With HSE, we obtain for rhombohedral Ga₃O₇P in R3m, no. 160 a theoretical direct band gap of 5.39 eV, a theoretical fundamental gap including spin–orbit effects of 5.39 eV, a theoretical density of 4.79 g/cc and a signed distance to the hull of all other phases (positive above) of 10 meV atom⁻¹. Experiment gives Ga3O7P (R3m) a density of 4.843 g/cm³ (trigonal, calculated from X-ray cell).

With HSE, we obtain for hexagonal Al₃BC₃ in P6₃/mmc, no. 194 a theoretical direct band gap of 3.23 eV, a theoretical density of 2.67 g/cc and a signed distance to the hull of all other phases (positive above) of 6 meV atom⁻¹. In the lab, Al3BC3 (phase not stated) shows a density of 2.58 g/cm³ (ceramic).